We ran rev-vdW-DF2 on W<sub>2</sub>Mo<sub>2</sub>Se<sub>7</sub>Te [Pm] (-0.75% biaxial strain in the (100) plane) and found that its unit-cell edge length a is 6.920 Å, its cell parameter along the b axis is 3.309 Å, its cell length c is 11.46 Å, its density ρ is 8.156 g/cc, its mean nearest-neighbour distance is 2.551 Å and its minimum first-shell distance around Te is 2.709 Å.
We ran PBEsol on TiV<sub>2</sub>NbO<sub>8</sub> [Immm] and found that its unit-cell edge length a is 5.864 Å, its cell parameter along the b axis is 6.514 Å, its cell length c is 6.540 Å, its density ρ is 4.928 g/cc, its mean nearest-neighbour distance is 1.945 Å and its minimum first-shell distance around Ti is 1.955 Å.
When CuZr [Cm] is calculated with PBEsol, the unit-cell edge length a is 6.409 Å, the cell parameter along the b axis is 8.163 Å, the cell length c is 5.354 Å, the density ρ is 7.606 g/cc, the mean nearest-neighbour distance is 2.616 Å and the conventional unit cell angle β is 105.2 degrees. As measured, CuZr (amorphous) has a density of 7.3 g/cm³ (metallic glass).
We ran r2SCAN on Li4SnCO6 [C2] (at 16 GPa) (remark: doubtful) and found that its unit-cell edge length a is 9.136 Å and its cell parameter along the b axis is 5.254 Å.